An O atom (bonded to 3 In and 1 Zn; 3.41 Å from the defect) at an O vacancy holding one H (charge -1; as H on metal; the missing O was bonded to 2 In and 2 Zn; nearest metals Zn at 1.8 Å, In at 2.0 Å, In at 2.3 Å, Zn at 2.4 Å and Zn at 3.3 Å) in amorphous In-Zn oxide (In:Zn = 1:3) was studied in DFT-r2SCAN (remark: such values missed their lab check; a learned potential made the glass; it may ionize in a larger cell; metals trap two of the electrons, and in HSE06 such forms are almost never as stable as charge +1; the sign means little, as η is near 1), where its quadrupole coupling C_Q of ¹⁷O equals 1.45 MHz and its field-gradient asymmetry η equals 0.97.

Within r2SCAN+rVV10, a C atom (bonded to H, 2 C and Ru; one of 8 alike) of intact adsorbed Ru(EtCp)2 on clean α-Al2O3(0001) (at a coverage of 0.73/nm²) is found to have a bond length C-H of 1.08 Å, a shortest bond length C-C of 1.42 Å, a longest bond length C-C of 1.43 Å, a bond length C-Ru of 2.20 Å and a height above the adsorbate-free surface's top heavy atom of 3.3 Å.

Hf on Si's site next to a vacancy of O in α-quartz SiO2 in P3221 (net spin 1 μB at charge +1 and 0 μB at charge 0) was studied in DFT-r2SCAN (remark: one charge is never the lowest (negative U); such values missed their lab check), where its relaxation energy (charge +1, from the geometry of charge 0) equals 1.35 eV, its Huang Rhys factor (charge +1, from the geometry of charge 0) equals 33, its effective phonon energy (charge +1, along the +1/0 configuration coordinate) equals 34 meV, its relaxation energy (charge 0, from the geometry of charge +1) equals 1.54 eV, its Huang Rhys factor (charge 0, from the geometry of charge +1) equals 31 and its effective phonon energy (charge 0, along the +1/0 configuration coordinate) equals 43 meV.

Within DFT-r2SCAN, an O atom (bonded to 1 In, 1 Ga and 1 Zn; 3.32 Å from the defect) at an O vacancy holding one H (charge -1; as H on metal; the missing O was bonded to 2 In and 2 Zn; nearest metals In at 1.7 Å, Zn at 1.8 Å, In at 2.1 Å, Zn at 2.3 Å and Ga at 3.4 Å) in low-density amorphous InGaZnO4 (5.24 g/cm³) (remark: such values missed their lab check; a learned potential made the glass; it may ionize in a larger cell; metals trap two of the electrons, and in HSE06 such forms are almost never as stable as charge +1) is found to have a quadrupole coupling C_Q of ¹⁷O of -4.86 MHz and a field-gradient asymmetry η of 0.53.